Calculated properties

With r2SCAN, we obtain for SrB4S7 (space group Pmn21) (remark: without LO-TO splitting) a highest Γ-point phonon frequency of 782 cm⁻¹.